DFT results

DFT (LDA) run on SnSiTe2F2 (space group Pmn21) (remark: doubtful) finished: wavenumber of the lowest-lying optical phonon at the Brillouin zone centre (negative if imaginary) = 17.37 cm^-1
MACE-MPA-0 (machine-learned potential) run on Lu2CoIn3 (space group P63/mmc) finished: wavenumber of the lowest-lying optical phonon at the Brillouin zone centre (negative if imaginary) = -40.91 cm^-1
DFT (PBE) run on Li2TaSbO6 (space group R-3) finished: wavenumber of the lowest-lying optical phonon at the Brillouin zone centre (negative if imaginary) = -89.83 cm^-1
DFT (PBE) run on rhombohedral BaTiO3, +2% biaxial strain in the (0001) plane, other dimensions held finished: wavenumber of the lowest-lying optical phonon at the Brillouin zone centre (negative if imaginary) = 135.0 cm^-1, average high-frequency dielectric constant = 5.265, zero-frequency electronic refractive index (directional average) = 2.295, optical anisotropy Δn (ne − no) = -0.190; vs measured: unstrained BaTiO3 (P4mm): electronic permittivity 5.4; unstrained BaTiO3 (phase not stated): refractive index 2.4 (single crystal, at 589 nm, described as isotropic); unstrained BaTiO3 (tetragonal, P4mm): size of the birefringence 0.072 (single crystal, at 546.1 nm)
DFT (PBE) run on AgFeC2O6 (space group R-3) (remark: not the ground state) finished: wavenumber of the lowest-lying optical phonon at the Brillouin zone centre (negative if imaginary) = 92.34 cm^-1
DFT (r2SCAN) run on MoRuSi (space group F-43m), on the lattice of MoCoSi finished: wavenumber of the lowest-lying optical phonon at the Brillouin zone centre (negative if imaginary) = 304.6 cm^-1
DFT (PBEsol) run on rhombohedral GeSe (space group R3m) finished: wavenumber of the lowest-lying optical phonon at the Brillouin zone centre (negative if imaginary) = 76.43 cm^-1
MACE-MPA-0 (machine-learned potential) run on Cu2FeSe3 (space group P-6m2) (remark: not the ground state) finished: wavenumber of the lowest-lying optical phonon at the Brillouin zone centre (negative if imaginary) = -87.31 cm^-1
DFT (PBEsol) run on ordered AlP0.5As0.5 (space group R3m), +1.5% uniaxial strain along [0001] finished: wavenumber of the lowest-lying optical phonon at the Brillouin zone centre (negative if imaginary) = 87.78 cm^-1, average high-frequency dielectric constant = 8.940
SevenNet-0 (machine-learned potential) run on Pt4Ni4GeSi7 (space group Pm) finished: wavenumber of the lowest-lying optical phonon at the Brillouin zone centre (negative if imaginary) = 51.15 cm^-1
DFT (PBEsol) run on PbSn2C3 (space group P3m1) finished: wavenumber of the lowest-lying optical phonon at the Brillouin zone centre (negative if imaginary) = 66.34 cm^-1
MACE-MPA-0 (machine-learned potential) run on Sr3Zr2RuO9 (space group P4/mmm) finished: wavenumber of the lowest-lying optical phonon at the Brillouin zone centre (negative if imaginary) = -78.14 cm^-1
SevenNet-l3i5 (machine-learned potential) run on monoclinic AlNbO4 (space group C2/m), -1.5% biaxial strain in the (001) plane finished: wavenumber of the lowest-lying optical phonon at the Brillouin zone centre (negative if imaginary) = 117.1 cm^-1
r²SCAN+D3(BJ)-ATM run on CO2-V finished: wavenumber of the lowest-lying optical phonon at the Brillouin zone centre (negative if imaginary) = 360.5 cm^-1, average high-frequency dielectric constant = 3.090, zero-frequency electronic refractive index (directional average) = 1.758, optical anisotropy Δn (ne − no) = -0.006; vs measured: CO2 (cubic): refractive index 1.4 (at 589 nm, solid CO2)
SevenNet-0 (machine-learned potential) run on TiSiN2O (space group Cc), -0.5% uniaxial strain along [001] finished: wavenumber of the lowest-lying optical phonon at the Brillouin zone centre (negative if imaginary) = 135.2 cm^-1
DFT (r2SCAN) run on WS3 (space group Pm-3m), -1.2% biaxial strain in the (111) plane (remark: doubtful) finished: wavenumber of the lowest-lying optical phonon at the Brillouin zone centre (negative if imaginary) = -55.34 cm^-1
PET-OMat-S (machine-learned potential) run on WTi2VO8 (space group C2/m) finished: wavenumber of the lowest-lying optical phonon at the Brillouin zone centre (negative if imaginary) = -166.1 cm^-1
DFT (PBEsol) run on orthorhombic Ca2Si, -3% uniaxial strain along [010], other dimensions held finished: wavenumber of the lowest-lying optical phonon at the Brillouin zone centre (negative if imaginary) = 97.78 cm^-1
DFT (PBE) run on MgO, +2.4% biaxial strain in the (001) plane finished: wavenumber of the lowest-lying optical phonon at the Brillouin zone centre (negative if imaginary) = 298.0 cm^-1, average high-frequency dielectric constant = 3.209, zero-frequency electronic refractive index (directional average) = 1.791, optical anisotropy Δn (ne − no) = -0.028; vs measured: unstrained MgO (Fm-3m): electronic permittivity 3 (from n squared); unstrained MgO (periclase, Fm-3m): refractive index 1.73 (single crystal, visible)
SevenNet-0 (machine-learned potential) run on HfGe2Si3N8 (space group C2) finished: wavenumber of the lowest-lying optical phonon at the Brillouin zone centre (negative if imaginary) = 98.36 cm^-1
DFT (r2SCAN) run on Ga6P2AsSb3 (space group Pmm2) finished: wavenumber of the lowest-lying optical phonon at the Brillouin zone centre (negative if imaginary) = 46.55 cm^-1
DFT (PBEsol) run on ThCr2Si2-type BaCu2S2, -2% uniaxial strain along [100] finished: wavenumber of the lowest-lying optical phonon at the Brillouin zone centre (negative if imaginary) = 77.34 cm^-1
Stillinger-Weber (force field) run on ordered Cd0.5Zn0.5Te (space group P3m1) finished: wavenumber of the lowest-lying optical phonon at the Brillouin zone centre (negative if imaginary) = 54.03 cm^-1
PET-OMat-S (machine-learned potential) run on rock-salt ScN (space group Fm-3m), +1.12% shear strain between [110] and [001] finished: wavenumber of the lowest-lying optical phonon at the Brillouin zone centre (negative if imaginary) = 275.9 cm^-1